Computed values

Compound & Space group & System & Functional & Linear absorption coefficient at a wavelength of 653 nm from HSE06 hybrid-functional bands [per μm] & Independent-particle optical dielectric constant from the HSE06 band structure & Constringence from HSE06 hybrid-functional bands \\
\hline
corundum-type Mg4Ta2O9 & P-3c1 & wavelength: 653 & HSE06 with independent particles & 0 & 3.49 & 47.2 \\